Computed values

Crystal	Symmetry	System	Theory	Remark	Result	lab value
Sr₉Nb₇O₂₄	R3̄	double counting: following, bands: pbesol, kelvin: 600	PBEsol+DMFT at 600 K	-	magnetic ions' share of the states at the poorer edge of the gap by DMFT, taken as 0 if there is no gap or a wide band sets it 0.00 %	-
Ta₄Ge	R3̄m	-	r2SCAN	-	volume 17 Å³/atom	-
Au₂WSiTe₅	P1̄	-	r2SCAN+rVV10	-	density 8.13 g/cm³; energy above competing phases 85 meV/atom; cohesive energy 3.74 eV/atom; states at Fermi level 0.14 per eV per atom	-
Zr₃C	R3̄c	-	r2SCAN	-	energy of formation -0.5 eV/atom	-
Ge₂TeS	Pmc2₁	-	r2SCAN+rVV10	-	theoretical least direct gap 0.89 eV	-
CsFeSe₂	C2/c	(100) facet	r2SCAN+rVV10	-	surface energy 0.4 J/m2	-
TiNbC₂	R3̄m	-	r2SCAN	-	bulk modulus 287 GPa	-
Tl₁₀Sb₉Te₂₀	I4/m	-	r2SCAN+rVV10	-	net moment 0.0 μB/atom	-
Ca₅Nb₃O₁₂	P1̄	-	r2SCAN	-	largest atomic moment 0.29 μB; magnetisation 0.00 T; lead of parallel spins over the best other order -33 meV per magnetic atom	-
Ag₄AlVO₆	Pmn2₁	-	r2SCAN	-	net moment 0.0 μB/atom	-
LaFe2Ge2	I4/mmm	(105) surface	r2SCAN	-	work function 3.5 eV	-
Ba₂Ru₃O₉	I23	-	r2SCAN	-	net moment 0.0 μB/atom	-
LaSnTaO₆	P2₁/c	-	r2SCAN+rVV10	-	theoretical least direct gap 4.47 eV	-
VN	P6₃/mmc	-	r2SCAN	-	shear modulus 231 GPa; Young's modulus 567 GPa	VN (Fm-3m): shear modulus = 159 GPa (isotropic average); VN (cubic, Fm-3m): Young's modulus = 380 GPa (298 K)
MnFeGe₂	Pmn2₁	-	r2SCAN	-	volume 14 Å³/atom	-
Ta₂Te₅	Pnma	-	r2SCAN+rVV10	-	net moment 0.0 μB/atom	-
CaY₃H₆	R3̄m	-	r2SCANh	the crystal is unstable	energy to give off H2 2.24 eV per molecule	-
V₂(CN₂)N₂	Cmc2₁	-	r2SCAN	-	bulk modulus 62 GPa	-
ScTa3N6	Pmn21	-	r2SCAN	-	volume 11 Å³/atom	-
Ce₂Co₁₂P₇	P6̄	-	r2SCAN	-	net moment 0.3 μB/atom	-
Li2Mn2GaTe5	P1	-	r2SCAN	-	density 4.52 g/cm³; cohesive energy 3.03 eV/atom; states at Fermi level 0.33 per eV per atom	-
Zn₃MnVN₄	P31m	-	r2SCAN	the magnetic order is undecided	net moment 0.1 μB/atom	-
Bi₂TeO₆	Cmce	(131) facet	r2SCAN	-	surface energy 0.9 J/m2	-
TiRu₂O₆	P2₁/c	-	r2SCAN	-	volume 11 Å³/atom	-